Formula & Space group & Theory & Result \\
\hline
CaAlSi$_2$ & P$\bar{3}$m1, No. 164 & r2SCAN meta-GGA & avg. Bader vol. (Ca) 14.3 Å^3; avg. Bader vol. (Al) 7.8 Å^3; avg. Bader vol. (Si) 31.1 Å^3 \\
ZnNiP2O7 & P21/c & r2SCAN+U & avg. Bader vol. (Zn) 9.8 Å^3; avg. Bader vol. (Ni) 9.3 Å^3; avg. Bader vol. (P) 2.7 Å^3; avg. Bader vol. (O) 13.5 Å^3 \\
Ba$_5$In$_2$Bi$_6$ & Pbam, No. 55 & r2SCAN+rVV10 & avg. Bader vol. (Ba) 30.4 Å^3; avg. Bader vol. (In) 30.2 Å^3; avg. Bader vol. (Bi) 51.0 Å^3 \\
CuSe$_4$S$_2$Br$_2$ & P$\bar{1}$, No. 2 & r2SCAN+rVV10 & avg. Bader vol. (Cu) 12.8 Å^3; avg. Bader vol. (Se) 24.4 Å^3; avg. Bader vol. (S) 25.5 Å^3; avg. Bader vol. (Br) 32.3 Å^3 \\
NiMnI$_4$ & R$\bar{3}$m, No. 166 & r2SCAN+U+rVV10 & avg. Bader vol. (Ni) 12.9 Å^3; avg. Bader vol. (Mn) 13.2 Å^3; avg. Bader vol. (I) 41.2 Å^3 \\
Ag$_8$Zn$_2$Ga & C2/m, No. 12 & r2SCAN meta-GGA & avg. Bader vol. (Ag) 17.4 Å^3; avg. Bader vol. (Zn) 13.6 Å^3; avg. Bader vol. (Ga) 15.5 Å^3 \\
La$_3$MoO$_7$ & Cmcm, No. 63 & r2SCAN+U & avg. Bader vol. (La) 18.4 Å^3; avg. Bader vol. (Mo) 9.9 Å^3; avg. Bader vol. (O) 14.4 Å^3 \\
Sc4Pd9Al24 & P-1 & r2SCAN meta-GGA & avg. Bader vol. (Sc) 12.2 Å^3; avg. Bader vol. (Pd) 33.7 Å^3; avg. Bader vol. (Al) 10.6 Å^3 \\
Zr$_5$Sb$_4$ & P6$_3$/mcm, No. 193 & r2SCAN meta-GGA & avg. Bader vol. (Zr) 16.8 Å^3; avg. Bader vol. (Sb) 29.0 Å^3 \\
Ti$_3$Co$_4$Ge$_2$Si$_2$ & Immm, No. 71 & r2SCAN meta-GGA & avg. Bader vol. (Ti) 10.1 Å^3; avg. Bader vol. (Co) 12.7 Å^3; avg. Bader vol. (Ge) 18.7 Å^3; avg. Bader vol. (Si) 12.7 Å^3 \\
BaCuPdF$_6$ & C2, No. 5 & r2SCAN+U & avg. Bader vol. (Ba) 26.4 Å^3; avg. Bader vol. (Cu) 8.9 Å^3; avg. Bader vol. (Pd) 15.2 Å^3; avg. Bader vol. (F) 15.8 Å^3 \\
Ca$_4$Au$_3$Ge & I4/mmm, No. 139 & r2SCAN meta-GGA & avg. Bader vol. (Ca) 13.8 Å^3; avg. Bader vol. (Au) 33.2 Å^3; avg. Bader vol. (Ge) 33.6 Å^3 \\
Magnéli phase V$_6$O$_{11}$ & - & r2SCAN+U & avg. Bader vol. (V) 7.3 Å^3; avg. Bader vol. (O) 11.7 Å^3 \\
Sc$_2$WB$_6$ & P6/mmm, No. 191 & r2SCAN meta-GGA & avg. Bader vol. (Sc) 8.8 Å^3; avg. Bader vol. (W) 13.4 Å^3; avg. Bader vol. (B) 8.8 Å^3 \\
Y2CuIn3 & Cm & r2SCAN meta-GGA & avg. Bader vol. (Y) 17.8 Å^3; avg. Bader vol. (Cu) 20.2 Å^3; avg. Bader vol. (In) 28.3 Å^3 \\
BaSe & R3m, No. 160 & r2SCAN+rVV10 & avg. Bader vol. (Ba) 29.0 Å^3; avg. Bader vol. (Se) 43.0 Å^3 \\
CaBiMgO$_4$ & Imma, No. 74 & r2SCAN meta-GGA & avg. Bader vol. (Ca) 13.9 Å^3; avg. Bader vol. (Bi) 15.6 Å^3; avg. Bader vol. (Mg) 5.0 Å^3; avg. Bader vol. (O) 16.6 Å^3 \\
Pd5Al2 & Ibam & r2SCAN meta-GGA & avg. Bader vol. (Pd) 18.2 Å^3; avg. Bader vol. (Al) 6.1 Å^3 \\
NiBi$_3$ & P2$_1$/m, No. 11 & r2SCAN+rVV10 & avg. Bader vol. (Ni) 14.6 Å^3; avg. Bader vol. (Bi) 30.0 Å^3 \\
La$_2$RuIn$_8$ & P4/mmm, No. 123 & r2SCAN meta-GGA & avg. Bader vol. (La) 23.4 Å^3; avg. Bader vol. (Ru) 22.1 Å^3; avg. Bader vol. (In) 26.1 Å^3 \\
NaZn3(CO3)4 & R32 & r2SCAN meta-GGA & avg. Bader vol. (Na) 8.3 Å^3; avg. Bader vol. (Zn) 8.7 Å^3; avg. Bader vol. (C) 2.9 Å^3; avg. Bader vol. (O) 13.1 Å^3 \\
Cd$_2$AlTaO$_6$ & P2$_1$/c, No. 14 & r2SCAN meta-GGA & avg. Bader vol. (Cd) 13.2 Å^3; avg. Bader vol. (Al) 3.2 Å^3; avg. Bader vol. (Ta) 8.7 Å^3; avg. Bader vol. (O) 11.7 Å^3 \\
Rb$_3$Tl$_3$ZnF$_8$ & R$\bar{3}$m, No. 166 & r2SCAN meta-GGA & avg. Bader vol. (Rb) 25.2 Å^3; avg. Bader vol. (Tl) 29.8 Å^3; avg. Bader vol. (Zn) 9.0 Å^3; avg. Bader vol. (F) 15.7 Å^3 \\
FrCrF$_5$ & Pnma, No. 62 & r2SCAN+U & avg. Bader vol. (Fr) 39.2 Å^3; avg. Bader vol. (Cr) 6.5 Å^3; avg. Bader vol. (F) 15.3 Å^3 \\